First-principles data

| Compound | Space group | Method | Result |
|---|---|---|---|
| BaLa2Fe2O7 | I4/mmm | r2SCAN+U | conduction-band density-of-states effective mass 24 m0; conduction-band effective DOS at room temperature 2.9e+21 cm^-3; energy separation to the next conduction band of the same spin 0.00 eV; hole effective mass mp* 1.1 m0; mdh* 2.9 m0; effective valence band density of states (300 K) 1.2e+20 cm^-3 |
| NbMoTe4 | Pm | r2SCAN+rVV10 | single-crystal elastic constant C11 122 GPa; single-crystal elastic constant C12 28.0 GPa; single-crystal elastic constant C13 15.3 GPa; single-crystal elastic constant C22 121 GPa; single-crystal elastic constant C23 15.2 GPa; single-crystal elastic constant C33 44.5 GPa |
| Ca3Au2Al7 | R-3m | r²SCAN | DOS at EF with SOC 0.38 per eV per atom |
| CoSb2O3I2 | P-1 | r2SCAN+U+rVV10 | formation energy per atom -1.09 eV per atom |
| NHS7 | Pnma | r2SCAN+rVV10 | ΔE(VB1–VB2) 0.00 eV |
| Fe4(PO4)3 | Cc | r2SCAN+U | single-crystal elastic constant C46 4.7 GPa |
| NiTi4O4(PO4)4 | P2_1/c | r2SCAN+U | avg. Bader vol. (Ni) 9.0 Å³; avg. Bader vol. (Ti) 6.9 Å³; avg. Bader vol. (P) 2.7 Å³; avg. Bader vol. (O) 15.0 Å³ |
| BaY2ZnS5 | I4/mcm | r²SCAN | EFG Vzz (Zn) -3.13 ×10²¹ V/m²; (Vxx − Vyy)/Vzz at the Zn site 0.00; absolute value of eQV_zz/h at the zinc nucleus 9.23 MHz; position of the highest-frequency peak in the zinc NQR spectrum 2.77 MHz |
| Y4Al3Sn | Pmm2 | r²SCAN | formation energy per atom -0.59 eV per atom |
| Dy4NiGa12 | Im-3m | r²SCAN | single-crystal elastic constant C11 163 GPa; single-crystal elastic constant C12 48.7 GPa; single-crystal elastic constant C44 61.6 GPa |
| TlVCl4 | I41/amd | r2SCAN+U+rVV10 | splitting between the top valence band and the next same-spin band 0.14 eV |
| Y6InGe2Se3 | C2/m | r2SCAN+rVV10 | product of resistivity and electron mean free path along the least favourable axis 71.8 ×10⁻¹⁶ Ω m² |